{"formula": "gaseous HfFCl3", "case": "name: trichlorofluorohafnium", "xc": "ωB97X-D3(BJ)", "stockholder (Hirshfeld) charge on Hf [e]": 0.76, "stockholder (Hirshfeld) charge on F [e]": -0.24, "partial charge per Cl atom (Hirshfeld) [e]": -0.17}